(11-20) InAl2P3 surface (space group P3m1), 6.0 Å film by DFT-r2SCAN => electron affinity (EA) 4.84 eV
(110) Si-I surface, 11.5 Å film, hydrogen-capped by revTPSS => electron affinity (EA) 3.82 eV
(10-11) PbSb2O6-type SrSb2O6 surface (space group P-31m), 7.0 Å film by DFT-PBEsol => electron affinity (EA) 4.39 eV
Cu2InAlO4 (space group R-3m), (11-20) surface, 4.6 Å film by DFT-PBE => electron affinity (EA) 4.17 eV
GeCrTe3 (space group R-3), 2D sheet, 2 layers by HSEsol => electron affinity (EA) 4.39 eV
BiSbSe2Te (space group R3m), sheet, 2 layers by HSE06@PBE => electron affinity (EA) 4.52 eV
(110) CsCl-type RbI surface (space group Pm-3m), 15.4 Å film by DFT-HSE06 => electron affinity (EA) 1.42 eV [observed: RbI (Fm-3m): electron affinity = 1.2 eV]
Ge5Si (space group Imm2), (010) surface, 6.1 Å film, hydrogen-capped by DFT (LDA) => electron affinity (EA) 3.37 eV
(11-20) SrCdF4 surface (space group R-3m), 5.9 Å film by DFT-PBEsol => electron affinity (EA) 2.65 eV
(110) chalcopyrite LiInTe2 surface, 9.2 Å film by HSE06@PBE => electron affinity (EA) 3.70 eV
GeSb2STe3 (space group R3m), 2D sheet, 1 layer by r2SCAN+rVV10 (remark: doubtful) => electron affinity (EA) 4.19 eV
(010) In2AlGaP4 surface (space group Cm), 10.1 Å film by r2SCAN+D4 => electron affinity (EA) 4.21 eV